Zr3Fe8Co in R3m
functional: r²SCAN
worst-axis resistivity scaling figure of merit ρ_0 × λ: 23.0 ×10⁻¹⁶ Ω m²
spin polarization of the current: 38 %

Ac2Au3Al4Sn in P-4m2
functional: r²SCAN
worst-axis resistivity scaling figure of merit ρ_0 × λ: 41.1 ×10⁻¹⁶ Ω m²

PuGa6 in P4/nbm
functional: r²SCAN
worst-axis resistivity scaling figure of merit ρ_0 × λ: 41.9 ×10⁻¹⁶ Ω m²

CoNi2CuN in P4/mmm
functional: r²SCAN
worst-axis resistivity scaling figure of merit ρ_0 × λ: 17.0 ×10⁻¹⁶ Ω m²
spin polarization of the current: 25 %

Y3ZnAl2 in P4/mmm
functional: r²SCAN
worst-axis resistivity scaling figure of merit ρ_0 × λ: 32.4 ×10⁻¹⁶ Ω m²

Zr4Ta2Ge3C3 in C2/c
functional: r²SCAN
worst-axis resistivity scaling figure of merit ρ_0 × λ: 29.1 ×10⁻¹⁶ Ω m²

Ag3ZnAl2 in Pmmn
functional: r²SCAN
worst-axis resistivity scaling figure of merit ρ_0 × λ: 13.5 ×10⁻¹⁶ Ω m²

La2Pd3GeSi4 in P-4m2
functional: r²SCAN
worst-axis resistivity scaling figure of merit ρ_0 × λ: 41.4 ×10⁻¹⁶ Ω m²

Pd6Pt5In in Cmmm
functional: r²SCAN
worst-axis resistivity scaling figure of merit ρ_0 × λ: 9.60 ×10⁻¹⁶ Ω m²

Nb3IrN in Cmcm
functional: r²SCAN
worst-axis resistivity scaling figure of merit ρ_0 × λ: 15.9 ×10⁻¹⁶ Ω m²

Nb5Rh6Sn in Cmmm
functional: r²SCAN
worst-axis resistivity scaling figure of merit ρ_0 × λ: 24.0 ×10⁻¹⁶ Ω m²

Fe3Ni4 in I4/mmm
functional: r²SCAN
worst-axis resistivity scaling figure of merit ρ_0 × λ: 12.6 ×10⁻¹⁶ Ω m²
spin polarization of the current: 80 %

Ag5Se in P-62m
functional: r²SCAN
worst-axis resistivity scaling figure of merit ρ_0 × λ: 35.1 ×10⁻¹⁶ Ω m²

W2Al5 in P4/mbm
functional: r²SCAN
worst-axis resistivity scaling figure of merit ρ_0 × λ: 24.5 ×10⁻¹⁶ Ω m²

Y2Ni16Al in R3m
functional: r²SCAN
worst-axis resistivity scaling figure of merit ρ_0 × λ: 18.4 ×10⁻¹⁶ Ω m²
spin polarization of the current: 57 %

CrNi6Rh2 in C2/m
functional: r²SCAN
worst-axis resistivity scaling figure of merit ρ_0 × λ: 10.2 ×10⁻¹⁶ Ω m²
spin polarization of the current: -6 %

AgSn2GeTe4 in P2/m
functional: r2SCAN+rVV10
worst-axis resistivity scaling figure of merit ρ_0 × λ: 36.3 ×10⁻¹⁶ Ω m²

Fe3NiB2 in Fmm2
functional: r²SCAN
worst-axis resistivity scaling figure of merit ρ_0 × λ: 15.7 ×10⁻¹⁶ Ω m²
spin polarization of the current: 57 %

La2NiBi4 in P-4m2
functional: r2SCAN+rVV10
worst-axis resistivity scaling figure of merit ρ_0 × λ: 128 ×10⁻¹⁶ Ω m²

Cr8Co in I4/mmm
functional: r²SCAN
worst-axis resistivity scaling figure of merit ρ_0 × λ: 21.1 ×10⁻¹⁶ Ω m²

Zr3VFe8 in R3m
functional: r²SCAN
worst-axis resistivity scaling figure of merit ρ_0 × λ: 22.0 ×10⁻¹⁶ Ω m²
spin polarization of the current: 47 %

Mg2Cu2Ga in Immm
functional: r²SCAN
worst-axis resistivity scaling figure of merit ρ_0 × λ: 18.3 ×10⁻¹⁶ Ω m²

SmCo3B2 in P6/mmm
functional: r²SCAN
worst-axis resistivity scaling figure of merit ρ_0 × λ: 35.6 ×10⁻¹⁶ Ω m²

LiYb2InGe2 in Pnma
functional: r²SCAN
worst-axis resistivity scaling figure of merit ρ_0 × λ: 377 ×10⁻¹⁶ Ω m²